| Compound | Symmetry | Method | Total magnetic moment without the Ho 4f contribution [μB per formula unit] | Magnetization μ0M (Ho-4f moments not included) [T] |
|---|---|---|---|---|
| Li2GdHoF8 | #82 | r²SCAN | 7 | 0.57 |